First-principles data

With HSE06@PBE, we obtain for the (010) face of Ga3P2As [Imm2] (17.8 Å film) a calculated Eg of 1.65 eV.
Calculations on a free-standing 2D crystal of ZrSe3 [P21/m] (2 layers) with DFT (PBE) (remark: doubtful) yield a density of states N(E) averaged over approximately EF ± 0.2 eV of 0.083 states/eV per atom.
With PBE+D3(BJ), we obtain for S-site N (site 3 of 3) in W2S3Se [P3m1] (1 in 12) a cell parameter a of 3.174 Å, a unit cell dimension c of 12.20 Å, an average of the 3 shortest interatomic distances from the doping site of 2.022 Å and a relative variation of the volume per atom of -1.392 %.
With DFT (PBE), we obtain for the (101) face of CuO [P42/mmc] (7.7 Å film) a surface energy γ of 0.61 J/m^2.
With DFT (PBEsol), we obtain for Pb5S4Te [I4/m] a calculated Eg of 0.18 eV.
Calculations on Zr6MnTe2 [P-62m] with PET-OMat-S (machine-learned potential) yield an atomic volume of 21.4 A^3/atom.
With PBE+D3, we obtain for BiSb3S4Br4 [Pm] (remark: doubtful: it includes the strain energy of another functional's geometry) an E_mix (ref. SbSBr and BiSBr, both Pnma) of 1.191 meV atom⁻¹.
Calculations on SrN2 [I4/mmm] with DFT (PBE) yield an atomic volume of 15.6 A^3/atom.
Calculations on neutral H at an interstitial site in Sn3SiO8 [Cmmm] (24-atom cell, from the pure elements) with SevenNet-0 (machine-learned potential) yield a defect formation energy of 0.64 eV.
With DFT (PBEsol), we obtain for a neutral Zr vacancy in ZrTiN2 [R-3m] (32-atom cell, from the pure elements) a defect formation energy of 3.37 eV.
Calculations on Rh3Pt [Pm-3m] with AM05 (remark: doubtful: it includes the strain energy of another functional's geometry) yield a ΔHf of -0.01 eV per atom.
With optB88-vdW, we obtain for HfTiSi4 [F222] a density of states N(E) averaged over approximately EF ± 0.2 eV of 0.338 states/eV per atom.
Calculations on neutral B on the Al site (4-fold site) in AlBN2 [Cm] (32-atom cell) with DFT (PBE) yield a mean outward relaxation of the nearest neighbours around the defect of -0.241 Å and a max. displacement of host atoms of 0.301 Å.
With DFT (r2SCAN), we obtain for P-site Si (next to 2 P) in HgP4 [P21/c] (1 in 24) an energy of substitution of 0.63 eV.
With DFT (PBE), we obtain for a neutral native N interstitial in InGa3Al2N6 [P3m1] (36-atom cell) a max. displacement of host atoms of 0.820 Å.
With DFT (r2SCAN), we obtain for rock-salt TaC [Fm-3m] a density of states N(E) averaged over approximately EF ± 0.2 eV of 0.299 states/eV per atom and a mean Fermi velocity ⟨vF⟩ of 9.989 10⁵ m/s.